According to rev-vdW-DF2, MoHfGe(100) (space group Pnma) (10.4 Å film) has a work function of 3.53 eV.